{"formula": "diffusion of N along the (11-23)[1-100] symmetric tilt GB in hcp Ru", "xc": "RPBE", "remark": "the same calculation in r2SCAN missed its lab check", "diffusion barrier of interstitial N along [1-100] [eV]": 0.75, "diffusion barrier of interstitial N along [11-2-2] [eV]": 0.83}
{"formula": "nitrogen diffusion along the [001]-tilt Σ13 (510) symmetric grain boundary in bcc Mo", "xc": "DFT-r2SCAN", "remark": "this method missed its lab check", "diffusion barrier of interstitial N along [001] [eV]": 0.76, "diffusion barrier of interstitial N along [1-50] [eV]": 2.36}
{"formula": "intragranular diffusion of N in bulk Cu", "xc": "DFT-PBEsol", "remark": "the same calculation in r2SCAN missed its lab check", "E_mig (interstitial N) [eV]": 1.08}
{"formula": "N diffusion along the Σ5 (310)[001] symmetric tilt grain boundary in bcc Ta", "xc": "RPBE", "remark": "the same calculation in r2SCAN missed its lab check", "diffusion barrier of interstitial N along [001] [eV]": 1.20, "diffusion barrier of interstitial N along [1-30] [eV]": 1.20}
{"formula": "N diffusion along the coincidence interface of Ir(111) with two sheets of graphene", "case": "matched at 13:16 surface cells, rotated by 13.9°, graphene strained by -0.5% and -0.5%", "xc": "RPBE+D4", "remark": "the same calculation in r2SCAN missed its lab check; an idealized interface", "diffusion barrier of interstitial N along [-101] [eV]": 0.91, "diffusion barrier of interstitial N along [1-21] [eV]": 0.91}